Computed values

HSE06-D3(BJ)//r2SCAN+rVV10 run on clean Si(001)-2×1, with one P atom just under the site, reaction SiH3CH3(g) → SiH2CH3* + H* (dissociative adsorption) at the two atoms of one dimer (bare Si and bare Si), 2.36 nm² cell (remark: r2SCAN+rVV10 missed its lab check on barriers; its electronic state is in doubt) finished: surface reaction barrier from the adsorbed reactant, E_act = 0.25 eV, E_TS relative to separated reactants = -0.43 eV, energy barrier of the reverse step = 2.09 eV, overall activation energy, largest rise from any state to a later one = 0.25 eV
r2SCAN+rVV10 run on clean Ge(001)-2×1 at an in-plane strain of +1.5%, reaction SiH2Cl2(g) → SiHCl2* + H* (dissociative adsorption) at the two atoms of one dimer (bare Ge and bare Ge), in-plane supercell area 2.64 nm² (remark: this method missed its lab check on barriers) finished: surface reaction barrier from the adsorbed reactant, E_act = 0.44 eV, E_TS relative to separated reactants = 0.01 eV, energy barrier of the reverse step = 1.71 eV, overall activation energy, largest rise from any state to a later one = 0.44 eV
optB88-vdW//r2SCAN+rVV10 run on bare (111) face of copper, reaction ethanedithiol → HS* + C2H4* + HS* (in which further bonds part too; ethanedithiol = 1,2-ethanedithiol), in-plane cell area 0.88 nm² (remark: r2SCAN+rVV10 missed its lab check on barriers) finished: E_TS − E_IS, with the adsorbed state as initial state (IS) = 0.62 eV, E_TS relative to the separated reactants = -0.34 eV
ωB97M-V//r2SCAN+rVV10 with a CCSD(T) cluster correction run on stepped Si(001)-2x1:Cl surface, SB steps, rebonded edge structure, reaction SiH4(g) + Cl* → H* + SiH3Cl(g) (exchange with a surface group; the two bonds swap partners) at a surface Si atom that is rebonded to a step, in-plane supercell area 4.73 nm² (remark: not checked against measurements) finished: surface reaction barrier from the adsorbed reactant, E_act = 1.83 eV, E_TS relative to separated reactants = 1.51 eV, reverse activation energy from the adsorbed products = 1.74 eV, overall activation energy, largest rise from any state to a later one, with desorption included = 1.83 eV
HSE06-D3(BJ)//r2SCAN+rVV10 run on β-phase Si3N4(0001) with surface group densities of 6.0 nm⁻² (NH2) and 6.0 nm⁻² (NH), reaction N-H* + Ti(NMe2)4 → N-Ti(NMe2)3* + HNMe2 (first ligand exchange), in-plane supercell area 1.50 nm² (remark: r2SCAN+rVV10 missed its lab check on barriers) finished: surface reaction barrier from the adsorbed reactant, E_act = 1.24 eV, E_TS relative to separated reactants = 0.36 eV, reverse activation energy from the adsorbed products = 0.46 eV
r2SCAN+rVV10 run on a-SiO2 with a surface OH coverage of 4.1 per nm², reaction iPrOH → OiPr* + H* (by O-H scission, opening one of the surface's Si-O bonds; iPrOH = isopropanol), in-plane cell area 1.45 nm² (remark: this method missed its lab check on barriers; a higher saddle may lie on the way; a lower path may exist; one patch of a glass that a learned potential made; the slab has a lower form) finished: E_TS − E_IS, with the adsorbed state as initial state (IS) = 1.42 eV, E_TS relative to the separated reactants = 0.33 eV
RPBE//r2SCAN+rVV10 run on clean Si(001)-(2×1) with a single substitutional Ge in the top layer, at the nearest equivalent site not directly bonded to the reaction site, reaction GeH4(g) → GeH3* + H* (dissociative adsorption) at the two atoms of one dimer (bare Si and bare Si), in-plane supercell area 2.36 nm² (remark: r2SCAN+rVV10 missed its lab check on barriers) finished: surface reaction barrier from the adsorbed reactant, E_act = 0.27 eV, E_TS relative to separated reactants = 0.34 eV, energy barrier of the reverse step = 2.11 eV, overall activation energy, largest rise from any state to a later one = 0.34 eV
rev-vdW-DF2//r2SCAN+rVV10 run on bare (111) face of platinum, reaction Hf(OtBu)4 → C16H35HfO4* + H* (by C-H scission; Hf(OtBu)4 = tetrakis(tert-butoxo)hafnium), in-plane cell area 1.67 nm² (remark: r2SCAN+rVV10 missed its lab check on barriers; its electronic state is in doubt) finished: E_TS − E_IS, with the adsorbed state as initial state (IS) = 0.72 eV, E_TS relative to the separated reactants = -1.22 eV